monoclinic Ba3SrCu4Sb4 [C2/m, No. 12] by r2SCAN+SOC (remark: doubtful: it includes the strain energy of another functional's geometry) => formation energy referenced to the P63/mmc phases of BaCuSb and SrCuSb 4.812 meV/atom